{"compound": "Bi₃AsS₃ (010)", "space_group": "P2₁/m, monoclinic", "system": "8.2 Å thick", "method": "r²SCAN+D3(BJ)", "surface energy [J m-2]": 0.4}
{"compound": "L21 TiPd₂Sn (110)", "system": "6.8 Å thick", "method": "TM", "work function [eV]": 4.4}